Computed values

## AlAu [P21/m, no. 11]
RPBE + Boltzmann transport results
remark: the same calculation in r2SCAN missed its lab check
phonon-limited resistivity at 673 K, xx component, along a: 44.3 micro-ohm cm
intrinsic (phonon) resistivity ρ_yy along b at 673 K: 34.6 micro-ohm cm
phonon-limited resistivity at 673 K, zz component: 19.3 micro-ohm cm
xz element of the intrinsic (phonon) resistivity tensor at 673 K: 2.09 micro-ohm cm
ρ_ph,avg at 673 K (average over directions): 29.0 micro-ohm cm

## Ni3Mg2P [R-3m, no. 166]
PBEsol + Boltzmann transport results
remark: the same calculation in r2SCAN missed its lab check
electrical resistivity due to phonon scattering at 673 K, current along a: 59.4 micro-ohm cm
c-axis phonon-limited resistivity at 673 K: 21.4 micro-ohm cm
ρ_ph,avg at 673 K (average over directions): 37.3 micro-ohm cm

## CaCu2Si2 [I4/mmm]
PBEsol + Boltzmann transport results
remark: the same calculation in r2SCAN missed its lab check
electrical resistivity due to phonon scattering at 673 K, current along a: 23.4 micro-ohm cm
c-axis phonon-limited resistivity at 673 K: 16.5 micro-ohm cm
ρ_ph,avg at 673 K (average over directions): 20.6 micro-ohm cm

## CoW2B2 [Immm, no. 71]
RPBE + Boltzmann transport results
remark: the same calculation in r2SCAN missed its lab check
electrical resistivity due to phonon scattering at 673 K, current along a: 51.5 micro-ohm cm
phonon-limited electrical resistivity along b at 673 K: 36.6 micro-ohm cm
c-axis phonon-limited resistivity at 673 K: 68.4 micro-ohm cm
ρ_ph,avg at 673 K (average over directions): 48.9 micro-ohm cm

## Ni2HfSi2 [I4/mmm, no. 139]
r²SCAN + Boltzmann transport results
remark: this method missed its lab check
electrical resistivity due to phonon scattering at 673 K, current along a: 37.3 micro-ohm cm
c-axis phonon-limited resistivity at 673 K: 20.1 micro-ohm cm
ρ_ph,avg at 673 K (average over directions): 29.0 micro-ohm cm

## indium [I4/mmm, no. 139]
RPBE + Boltzmann transport results
electrical resistivity due to phonon scattering at 673 K, current along a: 26.1 micro-ohm cm
c-axis phonon-limited resistivity at 673 K: 26.4 micro-ohm cm
ρ_ph,avg at 673 K (average over directions): 26.2 micro-ohm cm

## Pd5ZnP [P4/mmm]
r²SCAN + Boltzmann transport results
remark: this method missed its lab check
electrical resistivity due to phonon scattering at 673 K, current along a: 31.7 micro-ohm cm
c-axis phonon-limited resistivity at 673 K: 25.9 micro-ohm cm
ρ_ph,avg at 673 K (average over directions): 29.5 micro-ohm cm

## CrB-type AlZr
r²SCAN+SOC + Boltzmann transport results
remark: the same calculation in r2SCAN missed its lab check
electrical resistivity due to phonon scattering at 673 K, current along a: 40.9 micro-ohm cm
phonon-limited electrical resistivity along b at 673 K: 109 micro-ohm cm
c-axis phonon-limited resistivity at 673 K: 95.2 micro-ohm cm
ρ_ph,avg at 673 K (average over directions): 68.0 micro-ohm cm

## Ti5Si3 [P63/mcm]
PBEsol + Boltzmann transport results
remark: the same calculation in r2SCAN missed its lab check
electrical resistivity due to phonon scattering at 673 K, current along a: 160 micro-ohm cm
c-axis phonon-limited resistivity at 673 K: 74.6 micro-ohm cm
ρ_ph,avg at 673 K (average over directions): 116 micro-ohm cm

## hexagonal tungsten carbide
RPBE + Boltzmann transport results
remark: the same calculation in r2SCAN missed its lab check
electrical resistivity due to phonon scattering at 673 K, current along a: 39.7 micro-ohm cm
c-axis phonon-limited resistivity at 673 K: 38.8 micro-ohm cm
ρ_ph,avg at 673 K (average over directions): 39.4 micro-ohm cm

## HfCo2Si2 [I4/mmm]
r²SCAN+SOC + Boltzmann transport results
remark: the same calculation in r2SCAN missed its lab check
electrical resistivity due to phonon scattering at 673 K, current along a: 46.6 micro-ohm cm
c-axis phonon-limited resistivity at 673 K: 19.1 micro-ohm cm
ρ_ph,avg at 673 K (average over directions): 31.5 micro-ohm cm

## CaNi2Ge2 [I4/mmm]
r²SCAN + Boltzmann transport results
remark: this method missed its lab check
electrical resistivity due to phonon scattering at 673 K, current along a: 44.7 micro-ohm cm
c-axis phonon-limited resistivity at 673 K: 38.4 micro-ohm cm
ρ_ph,avg at 673 K (average over directions): 42.4 micro-ohm cm

## tungsten aluminum boride MAB phase
PBEsol + Boltzmann transport results
remark: the same calculation in r2SCAN missed its lab check
electrical resistivity due to phonon scattering at 673 K, current along a: 29.4 micro-ohm cm
phonon-limited electrical resistivity along b at 673 K: 140 micro-ohm cm
c-axis phonon-limited resistivity at 673 K: 50.6 micro-ohm cm
ρ_ph,avg at 673 K (average over directions): 49.3 micro-ohm cm

## NbS [P-6m2]
r²SCAN + Boltzmann transport results
remark: this method missed its lab check
electrical resistivity due to phonon scattering at 673 K, current along a: 56.2 micro-ohm cm
c-axis phonon-limited resistivity at 673 K: 31.5 micro-ohm cm
ρ_ph,avg at 673 K (average over directions): 44.5 micro-ohm cm

## Al3Ru2 [I4/mmm, no. 139]
r²SCAN + Boltzmann transport results
remark: this method missed its lab check
electrical resistivity due to phonon scattering at 673 K, current along a: 15.7 micro-ohm cm
c-axis phonon-limited resistivity at 673 K: 52.7 micro-ohm cm
ρ_ph,avg at 673 K (average over directions): 20.5 micro-ohm cm

## tetragonal Mo5Si3 [I4/mcm]
r²SCAN + Boltzmann transport results
remark: this method missed its lab check; the mean free path is too short for Boltzmann transport to be reliable
electrical resistivity due to phonon scattering at 673 K, current along a: 100 micro-ohm cm
c-axis phonon-limited resistivity at 673 K: 116 micro-ohm cm
ρ_ph,avg at 673 K (average over directions): 105 micro-ohm cm